Computed values

amine-functionalized monoclinic HfO2(001) bearing 3.8 bridging NH2 and 3.8 bridging OH groups per square nanometer, F atom (bonded to B, and to Hf of the surface) of intact adsorbed BF3, 0.95 nm⁻² coverage | PBEsol ΔSCF on r2SCAN+rVV10 geometries (remark: not checked against measurements; the surface is metastable, as it has a lower form) | F 1s XPS chemical shift referenced to the F atom bonded to B in the free BF3 molecule -4.36 eV